r2SCAN+rVV10 predicts that the reaction Br* + H* → HBr(g) (recombinative desorption) at two neighbouring atoms of a step's edge (Si-Br and Si-H) on otherwise H-saturated Si(001)(2×1) containing SB steps without rebonding (surface supercell of 4.73 nm²) (remark: its electronic state is in doubt) has a ZPE correction to the reaction energy, with separated products as the final state of -0.09 eV.

r2SCAN+rVV10 gives the reaction SiH2(g) → SiH2* (addition to dangling bonds; the Si atom bridges the two sites) at the two atoms of one dimer (bare Ge and bare Ge) on otherwise H-covered Si(001) with a (2×1) reconstruction (surface supercell of 2.36 nm²) (remark: a structure isn't fully relaxed; other bonds change too; the product isn't quite the equation's) a ZPE correction to the reaction energy, separated reactants → product of 0.11 eV.